| crystal | space group | case | functional | remark | surface energy σ [J/m^2] |
|---|---|---|---|---|---|
| RbCuFCl2 | I4/mcm | (100) surface, 3.6 Å film | DFT-HSE06 | doubtful: it includes the strain energy of another functional's geometry | 0.2 |